{"formula": "CCHCHCC on Al/Co-terminated CoAl(110) with 13.2 preadsorbed Al atoms/nm²", "case": "0.91 nm² cell", "xc": "RPBE//rev-vdW-DF2", "remark": "the same calculation in rev-vdW-DF2 missed its lab check on clean surfaces", "formation energy w.r.t. CH4(g) + H2(g) [eV]": 8.05}
{"formula": "CH2 adsorbate on the RhAl(110) slab with mixed Al–Rh termination and a pre-existing adlayer of 5.9 Al(CH3) units per nm²", "case": "1.01 nm² cell", "xc": "r2SCAN+rVV10//rev-vdW-DF2", "remark": "the same calculation in rev-vdW-DF2 missed its lab check on clean surfaces", "formation energy w.r.t. CH4(g) + H2(g) [eV]": 2.02, "coverage-induced change in adsorption energy from the clean surface (positive if weaker) [eV]": 0.69}
{"formula": "a Si vacancy near the interface of SiO2 on Si0.75Ge0.25(001) strained to Si", "case": "0.9 Å into the Si0.75Ge0.25 from interface 1, at a site bonded to 2 O + 2 Si, Fermi level at the VBM of Si0.75Ge0.25, against Si", "xc": "DFT-HSE06", "remark": "one site in one model; includes a wider rearrangement of the stack; its rebonding leaves an atom further out short of a bond; not checked against measurements", "E^f (q = -2) [eV]": 3.31}
{"formula": "interstitial O near the interface of HfO2/SiO2 on Si(110)", "case": "3.5 Å into the amorphous HfO2 from interface 3, the second interface of SiO2 with HfO2, bonded to 1 Hf + 1 Si at charge 0, bonded to 2 Hf + 1 Si at charge -2, Fermi level at the VBM of Si, against O2 molecules", "xc": "DFT-HSE06", "remark": "one site in one model; the defect moves or rebonds away from this site; not checked against measurements", "E^f (q = 0) [eV]": 0.56}
{"formula": "O vacancy near the interface of amorphous Al2O3 on monolayer WSe2", "case": "4.1 Å into the amorphous Al2O3 from interface 1, at a site bonded to 4 Al, Fermi level at the VBM of monolayer WSe2, against O2 molecules", "xc": "HSE06+D3(BJ)", "remark": "one site in one model; not checked against measurements", "E^f (q = +1) [eV]": 5.14, "E^f (q = 0) [eV]": 6.78}
{"formula": "CH3N(CH)CH3 on the Al/Cu-terminated (101) facet of the θ phase of CuAl2", "xc": "optB88-vdW//rev-vdW-DF2", "remark": "the same calculation in rev-vdW-DF2 missed its lab check", "formation energy E_f with respect to gaseous CH4, NH3 and H2 [eV]": 2.90}
{"formula": "IrO(MeCp) adsorbed on Ir(100)", "xc": "RPBE//rev-vdW-DF2", "remark": "the same calculation in rev-vdW-DF2 missed its lab check; an adsorbate's ring lies on the surface, and has nearly left its metal", "formation energy relative to Ir(s), CH4(g), H2O(g) and H2(g) [eV]": 7.23}
{"formula": "interstitial O atom near the interface of an Al2O3 layer on Ge(001)", "case": "0.1 Å into the amorphous Al2O3 from interface 2, the lower (001) face of Ge against Al2O3, bonded to 1 Al + 2 Ge at charge 0, bonded to 2 Ge at charge -2, Fermi level at the VBM of Ge, against O2 molecules", "xc": "DFT-HSE06", "remark": "one site in one model; the defect moves or rebonds away from this site; not converged with the cell's size; not checked against measurements", "E^f (q = 0) [eV]": -2.03}
{"formula": "NH2 adsorbed on the (211) face of rhodium with an existing adlayer of 1.7 acac/nm²", "case": "1.78 nm² cell, acac: acetylacetonate", "xc": "optB88-vdW//rev-vdW-DF2", "remark": "the same calculation in rev-vdW-DF2 missed its lab check on clean surfaces", "formation energy w.r.t. NH3(g) + H2(g) [eV]": -0.94}
{"formula": "As monovacancy near the interface of HfO2-capped, Ga-terminated GaAs(001)", "case": "4.7 Å into the GaAs from interface 1, the upper cation-terminated (001) face of GaAs against HfO2, at a site bonded to 4 Ga, Fermi level at the VBM of GaAs, against grey As", "xc": "HISS", "remark": "one site in one model; not converged with the cell's size; not checked against measurements", "E^f (q = -1) [eV]": 5.15}
{"formula": "O at an interstitial site in amorphous In-Ga oxide (In:Ga = 1:2 at. ratio)", "case": "at a site where it rests at charge 0 as a peroxide ion, with O bonded to Ga at 1.93 Å, In at 2.58 Å, and O bonded to In at 2.09 Å, In at 2.22 Å, Fermi level at the conduction band minimum, against ½O2", "xc": "DFT-r2SCAN", "remark": "a learned potential made the glass; not checked against measurements, and a related check on crystals missed; one site in one model", "defect formation energy E^f[X^q] for q = -2 [eV]": -1.24}
{"formula": "Al(N(CH3)2)I adsorbed on Al-terminated D023-ZrAl3(110)", "xc": "rev-vdW-DF2", "remark": "this method missed its lab check", "ΔEf (vs. Al(s), CH4(g), NH3(g), HI(g), H2(g)) [eV]": -1.45}